DFT results

r2SCAN predicts that substitutional Tl on the Al site (Tl$_{\mathrm{Al}}$) (site 2 of 4) in ScHf$_{3}$Al$_{8}$ (space group Cm, no. 8) (on 1 of 24 sublattice sites) has an electronic DOS in a window of about ±0.4 eV centered on the Fermi energy of 0.338 states/eV per atom. r2SCAN+rVV10 gives P substituting for S (site 2 of 4) in SnBi4S7 (space group P-3m1) (1 in 21) a total spin magnetic moment of the cell of 1 μB and a maximum site-projected spin moment of 0.183 μB. r2SCAN gives Zn substituting for Al (site 1 of 4) in Co3Cu4Al7 (space group P4/mmm) (7.14% Zn) an electronic DOS in a window of about ±0.4 eV centered on the Fermi energy of 0.255 states/eV per atom, a spin polarisation near the Fermi level of 17.33 % and a maximum site-projected spin moment of 0.854 μB. r2SCAN gives Ba$_{3}$SiI$_{2}$ (space group Fddd, no. 70) a theoretical VBM–CBM gap of 0.37 eV. r2SCAN+SOC gives the (11-20) surface of Pt3CuAl6 (space group P3m1) (4.2 Å film) (remark: doubtful: it includes the strain energy of another functional's geometry) a surface energy γ of 1.52 J m⁻². r2SCAN predicts that a neutral vacancy on the Mg sublattice (V$_{\mathrm{Mg}}$) (site 1 of 5) in Mg$_{14}$InSn (space group P4/mmm, no. 123) (supercell of 32 atoms) has an average outward displacement of the defect's nearest neighbors of -0.013 Å and a maximum host-atom displacement of 0.039 Å. WC gives substitutional Gd on the La site (Gd$_{\mathrm{La}}$) in SrLaRh$_{5}$As$_{2}$ (space group P4/mmm, no. 123) (on 1 of 4 sublattice sites) an electronic DOS in a window of about ±0.4 eV centered on the Fermi energy of 0.523 states/eV per atom, a spin polarisation near the Fermi level of 0.58 %, a total spin magnetic moment of the cell of 7.032 μB and a maximum site-projected spin moment of 6.940 μB. HSE06 gives neutral Ga on the In site (Ga$_{\mathrm{In}}$) (next to 4 P) in In$_{3}$GaP$_{2}$Sb$_{2}$ (space group R3m, no. 160) (32-atom simulation cell, with respect to the elemental phases) (remark: doubtful: it includes the strain energy of another functional's geometry) a formation energy E$_{f}$ of 0.09 eV. r2SCAN gives a (10$\bar{1}$0) slab of HfRhGe (space group P$\bar{6}$2m, no. 189) (17.0 Å slab) an electronic DOS in a window of about ±0.2 eV centered on the Fermi energy of 0.577 states/eV per atom. r2SCAN+SOC gives La$_{6}$PSb$_{5}$ (space group C2/m, no. 12) an electronic DOS in a window of about ±0.4 eV centered on the Fermi energy of 0.134 states/eV per atom. HSE06 gives a (10-10) film of YNb2B6 (about 14 Å thick ({11-20} on the underlying hexagonal axes)) an electronic DOS in a window of about ±0.2 eV centered on the Fermi energy of 0.165 states/eV per atom. HISS+SOC predicts that a (001) slab of Rb$_{2}$SbF$_{5}$ (space group Cmcm, no. 63) (13.6 Å slab) has a CBM depth below vacuum of 1.29 eV. SevenNet-l3i5 (machine-learned potential) predicts that NdIrInAl$_{3}$Ga (space group Fmmm, no. 69) (remark: not the ground state) has a heat of formation of -0.57 eV/atom. SCAN+rVV10 predicts that Ga substituting for Cd (site 1 of 5) in Cd5ZnS5Te (space group P3m1) (1 in 20) (remark: doubtful: the moment doesn't fit the electron count, so bands are partly filled on this k-mesh) has a total spin magnetic moment of the cell of 0.556 μB and a maximum site-projected spin moment of 0.098 μB. r2SCAN gives NiSeO4 (space group Cmcm) a maximum site-projected spin moment of 1.705 μB. LDA gives the (10-10) surface of NbMo2 (space group P-3m1) (15.5 Å film) (remark: doubtful: it includes the strain energy of another functional's geometry) a surface energy γ of 3.34 J m⁻². PBEsol gives a neutral vacancy on the Hg sublattice (V$_{\mathrm{Hg}}$) in Pd$_{5}$HgP (space group P4/mmm, no. 123) (supercell of 28 atoms) an electronic DOS in a window of about ±0.4 eV centered on the Fermi energy of 0.552 states/eV per atom. r2SCAN+SOC predicts that ordered Hf$_{0.8}$Zr$_{0.2}$C (space group I4/m, no. 87) has an electronic DOS in a window of about ±0.2 eV centered on the Fermi energy of 0.118 states/eV per atom. revTPSS gives substitutional Ba on the Y site (Ba$_{\mathrm{Y}}$) in delafossite YCuO$_{2}$ (space group R$\bar{3}$m, no. 166) (on 1 of 7 sublattice sites) a theoretical largest energy gap near the Fermi level of 2.722 eV and a theoretical HOMO-LUMO energy gap ΔE$_{HL}$ of 0.000 eV. Experimentally, undoped YCuO2 (phase not stated) has an optical gap of 3.5 eV. PET-OMAD-S (machine-learned potential) gives a (100) slab of TiPd$_{7}$ (space group I4/mmm, no. 139) (5.8 Å slab) a surface energy γ of 1.92 J m⁻². PBEsol gives monoclinic Al<sub>3</sub>BiO<sub>6</sub> (space group C2) a G$_{Hill}$ of 33.69 GPa, a Young's modulus (Voigt–Reuss–Hill average) of 87.20 GPa, a highest Gamma-point phonon wavenumber of the calculated cell of 894.8 cm^-1, a VRH Poisson's ratio of 0.294, an aggregate compressional wave velocity V$_{P}$ of 4.991 km s⁻¹ and an aggregate shear-wave velocity V$_{S}$ of 2.696 km s⁻¹. SevenNet-0 (machine-learned potential) predicts that a neutral Pb interstitial in Pb2Ti4O9F2 (space group C2/m) (34-atom cell, from the pure elements) has a formation energy E$_{f}$ of 3.71 eV. PBEsol predicts that a (11$\bar{2}$0) slab of BaAuZnIn (space group R3m, no. 160) (9.1 Å slab) has an electronic DOS in a window of about ±0.2 eV centered on the Fermi energy of 0.566 states/eV per atom. r2SCAN gives In8N2As4BiSb (space group Cm) an average distance from Sb to its 4 nearest neighbors of 2.804 Å and an average distance from Bi to its 4 nearest neighbors of 2.864 Å.